Computed values

Formula  Method  Height h of Zr above the top atoms of the bare surface [Å]  Displacement Δr of Zr from its nominal lattice site [Å]  Nearest Zr–Ru separation [Å]  Bader charge of the zirconium atom [e]  Maximum atomic displacement d_max in the host [Å]
one Zr dopant at a first-layer Ru lattice site of the Ru(101̄0) slab  rev-vdW-DF2  0.36  0.36  2.74  1.31  0.09